Simulation summary

With DFT-r2SCAN, we obtain for hexagonal Y2CF2 (space group P6_3mc) (temperature: 300) a largest eigenvalue of κ_lat (r2SCAN, phonon BTE, T = 300 K) of 7.51 W/(m·K), a κ_L (avg., isotopically pure, 300 K, r2SCAN-BTE) of 5.70 W/(m·K), a four-phonon contribution to the total scattering rate of heat-carrying phonons at room temperature (BTE, r2SCAN) of 9.6 %, a phonon mean free path at 50% cumulative lattice thermal conductivity at room temperature (BTE, r2SCAN) of 10.8 nm, an a-axis lattice thermal conductivity at room temperature (r2SCAN, phonon BTE) of 7.51 W/(m·K) and a BTE-calculated b-direction phonon thermal conductivity κ_ph at room temperature in r2SCAN of 7.51 W/(m·K).

With DFT-HSE06, we obtain for tetragonal Be5PtTe6 (space group P4_2/mmc) a computed E_g (direct) of 2.59 eV.

With DFT-r2SCAN, we obtain for hexagonal V2MoN3 (space group P-62m) a volumetric mass density of 7.36 g cm⁻³, an E_hull (compound itself excluded from the hull) of 22 meV atom⁻¹, a cohesive energy per atom of 5.96 eV/atom and a N(E_F) of 0.41 per eV per atom.

With DFT-r2SCAN, we obtain for triclinic GaSiP2ON5 (space group P1) a magnetization M of 0.00 μB/atom.